Simulation summary

Q: What does HSE06 on r²SCAN geometries give for an O atom (bonded to 3 In and 1 Ga; 3.45 Å from the defect) at an O vacancy holding one H (charge -1; as H on metal; the missing O was bonded to 1 In, 1 Ga and 1 Zn; nearest metals In at 1.9 Å, Ga at 2.1 Å, Zn at 2.1 Å, Ga at 2.8 Å and Ga at 3.2 Å) in amorphous-phase InGaZnO4 (remark: such values missed their lab check; a learned potential made the glass; it may ionize in a larger cell; metals trap two of the electrons, and in HSE06 such forms are almost never as stable as charge +1)?
A: The nuclear quadrupole coupling constant C_Q of ¹⁷O is 2.16 MHz.